Computed values

Y5IrAg4 (P4/mmm) by r²SCAN → average QTAIM charge of Y 1.62 e, average QTAIM charge of Ir -2.05 e, average QTAIM charge of Ag -1.51 e
La8ZnSi2 (C2/m) by r²SCAN → average QTAIM charge of La 0.68 e, average QTAIM charge of Zn -1.58 e, average QTAIM charge of Si -1.93 e
trigonal Sb$_{2}$Se (No. 164) by r2SCAN+rVV10 → average QTAIM charge of Sb 0.34 e, average QTAIM charge of Se -0.68 e
tetragonal Bi$_{2}$Pt$_{7}$RhSb$_{2}$ (No. 139) by r²SCAN → average QTAIM charge of Rh 0.34 e, average QTAIM charge of Pt -0.47 e, average QTAIM charge of Bi 0.68 e, average QTAIM charge of Sb 0.79 e